| compound | system | functional | isotropic HFCC of ⁷Li [MHz] | anisotropic ⁷Li hyperfine constant b (A∥ = a + 2b) [MHz] | ⁷Li quadrupolar coupling constant CQ [MHz] | ∫(ρ↑ − ρ↓) dV over the atom's Voronoi cell [electrons] |
|---|---|---|---|---|---|---|
| beta-gallium sesquioxide | lithium at the gallium position neighboring zirconium at the gallium position, charge 0, spin 1/2, on the Ga site with 4 O at a mean 1.84 Å and the Ga site with 6 O at a mean 2.00 Å, about C1 symmetry, nucleus: Li with 4 O at 1.86 to 1.94 Å, part of the defect, 1.94 Å from the atom with the most spin | r2SCAN on HSE06 geometries | -2.57 | 2.55 | -0.14 | -0.004 |